First-principles data

We ran RPBE//rev-vdW-DF2 on CO₂* → CO* + O* on Rh(211) with 15.0 × 10¹⁴ O atoms/cm² present beforehand (1.07 nm² cell) (remark: an adsorbed state may be short-lived; the barrier may be too high, as the path starts above the reactants' lowest state; the layer rearranges into a higher form than its reference, and a lower one may exist; the search may have missed a lower arrangement of the layer) and found that its reverse barrier referenced to the products adsorbed separately is 0.63 eV.
When the dissociation of adsorbed HI into adsorbed H and I on the Si-terminated (112) surface of tetragonal MoSi₂ at an initial oxygen coverage of 14.5 atoms/nm² (1.24 nm² cell) is calculated with r²SCAN+rVV10//rev-vdW-DF2 (remark: the same calculation in rev-vdW-DF2 missed its lab check on clean surfaces' barriers; the surface itself rearranges; the layer has a lower arrangement that the search missed; may include a further rebuilding of the surface; the products may have a lower form, or attract), the reverse barrier referenced to the products adsorbed separately is 1.65 eV.
We ran r²SCAN+rVV10//rev-vdW-DF2 on the surface reaction SiH₄_ads → SiH₃_ads + H_ads on Mo(110) with 7.1 × 10¹⁴ cm⁻² of preadsorbed F (1.12 nm² cell) (remark: the same calculation in rev-vdW-DF2 missed its lab check on clean surfaces' barriers; the layer rearranges into a higher form than its reference, and a lower one may exist; an adsorbed state may be short-lived) and found that its reverse barrier referenced to the products adsorbed separately is 0.20 eV.
When the reaction SiH2Cl2* → SiH2Cl* + Cl* on Co/Si-terminated CoSi(100) precovered with 20.5 Co per nm² (1.17 nm² cell) is calculated with r²SCAN+rVV10//rev-vdW-DF2 (remark: the same calculation in rev-vdW-DF2 missed its lab check on clean surfaces' barriers; the energy of spin polarization is rev-vdW-DF2's; an adsorbed state may be short-lived; the saddle is mainly another motion than the bond's breaking; the slab's lower magnetic state isn't used; further bonds break past the saddle), the reverse barrier referenced to the products adsorbed separately is 3.02 eV.
When the reaction Ni(CH2CHCH2)(Cp)* → Ni(CH2CHCH2)* + (Cp)* on Ni/Si-terminated NiSi(111) precovered with 13.0 Si per nm² (1.16 nm² cell) is calculated with RPBE//rev-vdW-DF2 (remark: DFT didn't follow the whole path), the reverse barrier referenced to the products adsorbed separately is 2.38 eV and the ETS relative to the gas-phase reactant is 1.18 eV.
When CHC(CH)N(ads) → CHCCH(ads) + N(ads) on CoSi₂(111) (Si termination, Si precoverage 16.1 nm⁻²) (1.12 nm² cell) is calculated with optB88-vdW//rev-vdW-DF2 (remark: the same calculation in rev-vdW-DF2 missed its lab check on clean surfaces' barriers; the surface itself rearranges; the products may have a lower form, or attract), the reverse barrier referenced to the products adsorbed separately is 1.33 eV.
We ran RPBE//rev-vdW-DF2 on dissociation of adsorbed HF into F* and H* on Ir(211) at a F precoverage of 14.6 nm⁻² (1.09 nm² cell) (remark: the layer rearranges into a higher form than its reference, and a lower one may exist; the layer has a lower arrangement that the search missed; only an estimate, as no saddle converged) and found that its reverse barrier referenced to the products adsorbed separately is 0.44 eV.
When the reaction Sc(cyclo[CCHCHCHCH])* → Sc* + cyclo[CCHCHCHCH]* on Al/Sc-terminated Al3Sc(111) precovered with 13.8 Al per nm² (1.16 nm² cell) is calculated with optB88-vdW//rev-vdW-DF2 (remark: the same calculation in rev-vdW-DF2 missed its lab check on clean surfaces' barriers; DFT didn't follow the whole path), the reverse barrier referenced to the products adsorbed separately is 0.46 eV and the change in apparent activation energy relative to the clean surface, both measured from the gas phase is 0.72 eV.
When the surface reaction H₂O_ads → OH_ads + H_ads on Ru(0001) with 11.8 × 10¹⁴ cm⁻² of preadsorbed O (1.02 nm² cell) is calculated with r²SCAN+rVV10//rev-vdW-DF2 (remark: the same calculation in rev-vdW-DF2 missed its lab check on clean surfaces' barriers), the reverse barrier referenced to the products adsorbed separately is 0.62 eV, the ETS relative to the gas-phase reactant is 0.31 eV and the change in apparent activation energy relative to the clean surface, both measured from the gas phase is 0.18 eV.
When the reaction CH4* → CH3* + H* on Al-terminated θ-CuAl2(001) precovered with 8.2 CH3 per nm² (1.46 nm² cell) is calculated with rev-vdW-DF2 (remark: this method missed its lab check on clean surfaces' barriers; the surface itself rearranges; the layer rearranges into a higher form than its reference, and a lower one may exist), the reverse barrier referenced to the products adsorbed separately is 1.38 eV.
We ran optB88-vdW//rev-vdW-DF2 on the reaction Ni(CH2CHCH2)(Cp)* → Ni(CH2CHCH2)* + (Cp)* on Al/Ni-terminated NiAl(110) precovered with 12.8 Al per nm² (0.94 nm² cell) (remark: the same calculation in rev-vdW-DF2 missed its lab check on clean surfaces' barriers; the surface itself rearranges; DFT didn't follow the whole path) and found that its reverse barrier referenced to the products adsorbed separately is 2.70 eV.